DFT results

Calculations on half-Heusler NaZnSb with PET-OMat-S (machine-learned potential) yield a longitudinal wave speed c_L in a polycrystal of 3.787 km/s, an isotropic aggregate V_S of 2.207 km/s and a Debye temperature from elastic constants of 252.2 K. With PET-OMat-S (machine-learned potential), we obtain for cubic Cr3W5 [Im-3m, cubic] a longitudinal wave speed c_L in a polycrystal of 5.342 km/s, an isotropic aggregate V_S of 2.867 km/s and a Debye temperature from elastic constants of 390.5 K. Calculations on cubic VCr3 [Fm-3m, cubic] with r2SCAN yield a longitudinal wave speed c_L in a polycrystal of 7.411 km/s, an isotropic aggregate V_S of 3.791 km/s and a Debye temperature from elastic constants of 557.9 K. Calculations on orthorhombic RhPdAg4 [Pmmm, orthorhombic] with PBEsol yield a longitudinal wave speed c_L in a polycrystal of 4.388 km/s, an isotropic aggregate V_S of 2.089 km/s and a Debye temperature from elastic constants of 279.4 K. Calculations on Zr3PbO8 [P-43m] with PBEsol (remark: doubtful: the cell is unstable against strain in DFT) yield a longitudinal wave speed c_L in a polycrystal of 6.380 km/s, an isotropic aggregate V_S of 2.914 km/s and a Debye temperature from elastic constants of 433.1 K. With PBEsol, we obtain for Cd3Sc3As3SeS2 [Cm] (remark: doubtful: it relaxed to a cell whose proportions differ from the given one's by over 8%) a longitudinal wave speed c_L in a polycrystal of 4.019 km/s, an isotropic aggregate V_S of 1.552 km/s and a Debye temperature from elastic constants of 175.3 K. With PBEsol, we obtain for FeNi3B2 [Fmm2] (remark: not the ground state) a longitudinal wave speed c_L in a polycrystal of 7.172 km/s, an isotropic aggregate V_S of 3.757 km/s and a Debye temperature from elastic constants of 612.2 K. Calculations on cubic Ba2ScZrO6 [Fm-3m, cubic] with SevenNet-l3i5 (machine-learned potential) yield a longitudinal wave speed c_L in a polycrystal of 6.277 km/s, an isotropic aggregate V_S of 3.409 km/s and a Debye temperature from elastic constants of 457.3 K. With PBEsol, we obtain for tetragonal Ir10NiPt [I4/mmm, tetragonal] a longitudinal wave speed c_L in a polycrystal of 5.412 km/s, an isotropic aggregate V_S of 3.081 km/s and a Debye temperature from elastic constants of 424.3 K. With SevenNet-0 (machine-learned potential), we obtain for cubic V3Hg [Pm-3n, cubic] a longitudinal wave speed c_L in a polycrystal of 4.600 km/s, an isotropic aggregate V_S of 1.653 km/s and a Debye temperature from elastic constants of 223.8 K. With PBEsol, we obtain for orthorhombic LaZnGa [Imm2, orthorhombic] a longitudinal wave speed c_L in a polycrystal of 4.110 km/s, an isotropic aggregate V_S of 2.460 km/s and a Debye temperature from elastic constants of 291.0 K. Calculations on cubic LaAg5 [F-43m, cubic] with PET-OMat-S (machine-learned potential) yield a longitudinal wave speed c_L in a polycrystal of 3.358 km/s, an isotropic aggregate V_S of 1.510 km/s and a Debye temperature from elastic constants of 183.9 K. Calculations on triclinic In4Si3GeO14 [P1, triclinic] with PBEsol (remark: doubtful: the cell isn't fully relaxed) yield a longitudinal wave speed c_L in a polycrystal of 6.469 km/s, an isotropic aggregate V_S of 3.347 km/s and a Debye temperature from elastic constants of 485.2 K. Calculations on triclinic NaAlSnTeSe3 [P1, triclinic] with PBEsol yield a longitudinal wave speed c_L in a polycrystal of 2.607 km/s, an isotropic aggregate V_S of 1.388 km/s and a Debye temperature from elastic constants of 147.7 K. Calculations on monoclinic In3GaAlP5 [Cm, monoclinic] with PBEsol yield a longitudinal wave speed c_L in a polycrystal of 5.392 km/s, an isotropic aggregate V_S of 2.979 km/s and a Debye temperature from elastic constants of 346.6 K. Calculations on cubic HfNb3C4 [Pm-3m, cubic] with PET-OMat-S (machine-learned potential) yield a longitudinal wave speed c_L in a polycrystal of 7.370 km/s, an isotropic aggregate V_S of 4.258 km/s and a Debye temperature from elastic constants of 620.2 K. With PBEsol, we obtain for Mo2Co5NiAl4 [I4/mmm] a longitudinal wave speed c_L in a polycrystal of 6.910 km/s, an isotropic aggregate V_S of 3.829 km/s and a Debye temperature from elastic constants of 559.1 K. With PBEsol, we obtain for tetragonal VFe2 [I4/mmm, tetragonal] (remark: doubtful) a longitudinal wave speed c_L in a polycrystal of 6.573 km/s, an isotropic aggregate V_S of 3.491 km/s and a Debye temperature from elastic constants of 515.9 K. With PBEsol, we obtain for Hf2Zr4BC3 [C2] (remark: doubtful: it relaxed to a cell whose proportions differ from the given one's by over 8%) a longitudinal wave speed c_L in a polycrystal of 6.109 km/s, an isotropic aggregate V_S of 3.614 km/s and a Debye temperature from elastic constants of 479.4 K. With PBEsol, we obtain for FrCsAgTlCl6 [F-43m] a longitudinal wave speed c_L in a polycrystal of 3.089 km/s, an isotropic aggregate V_S of 1.505 km/s and a Debye temperature from elastic constants of 164.2 K. Calculations on cubic La3ScO [Pm-3m, cubic] with SevenNet-l3i5 (machine-learned potential) yield a longitudinal wave speed c_L in a polycrystal of 3.811 km/s, an isotropic aggregate V_S of 1.789 km/s and a Debye temperature from elastic constants of 201.2 K. With PBEsol, we obtain for triclinic Ba2Sr2Ti2Se7S [P1, triclinic] a longitudinal wave speed c_L in a polycrystal of 3.243 km/s, an isotropic aggregate V_S of 1.658 km/s and a Debye temperature from elastic constants of 180.9 K. With PBEsol, we obtain for rhombohedral Sr3CaMg6Ga2 [R3m, rhombohedral] a longitudinal wave speed c_L in a polycrystal of 4.375 km/s, an isotropic aggregate V_S of 2.551 km/s and a Debye temperature from elastic constants of 280.4 K. With EAM (force field), we obtain for AgCuAl6 [Fm-3m] a longitudinal wave speed c_L in a polycrystal of 5.981 km/s, an isotropic aggregate V_S of 2.893 km/s and a Debye temperature from elastic constants of 383.2 K.